DFT results

Formula & Symmetry & Method & Remark & V/N [Å^3/atom] \\
\hline
Ti3SrBa2O9 & #25 & rigid-ion Morse (force field) & doubtful & 12.6 \\